First-principles data

tetragonal BiScTaO₆ (P4₂nm) was studied in HSE06, where its theoretical energy gap including spin-orbit interaction equals 0.00 eV.
Y3CrS6 (Pnnm) was studied in r2SCAN shifted to the HSE06 gap, where its refractive index in the long-wavelength limit equals 2.78, its high-frequency dielectric constant ε_∞ equals 7.73, its real part of the complex refractive index at 589 nm equals 3.17, its birefringence in the long-wavelength limit equals 0.056, its 589 nm birefringence equals 0.092 and its threshold energy for direct absorption of 1 per micrometer equals 1.97 eV.
monoclinic C₁₃H₁₃N₃O (Pc) was studied in r2SCAN+rVV10, where its average Bader volume per C atom equals 9.9 Å3, its average Bader volume per H atom equals 6.2 Å3, its average Bader volume per O atom equals 17.7 Å3 and its average Bader volume per N atom equals 14.2 Å3.
orthorhombic Rh₂NiSb (Pmmn) was studied in r2SCAN, where its density of states at the Fermi level with spin-orbit coupling equals 0.71 per eV per atom.